Simulation summary

Task: estimate the ωB97X-D3(BJ) result for gaseous MnCp(CO)(NH3) (name: ammine(carbonyl)(cyclopentadienyl)manganese) (remark: a ground state's spin is unsure).
Answer: Mn Hirshfeld charge 0.08 e, sum of Hirshfeld atomic charges over the C5H5 ligand -0.12 e, Hirshfeld (stockholder) charge of bound CO -0.23 e, Hirshfeld charge on the NH3 ligand 0.27 e, Hirshfeld ρ_s(Mn) 2.06 and sum of Hirshfeld atomic spin populations over the Cp ligand 0.07